formula; system; theory; remark; segregation energy ΔE_seg from a bulk W substitutional site (negative if bound) [eV]
Ni solute atom at the Σ9 (114) symmetric tilt grain boundary about the [1-10] axis in body-centred cubic W; substituted for W where the boundary is most open, one solute atom per 0.85 nm² of grain boundary; r2SCAN; this method missed its lab check; -0.25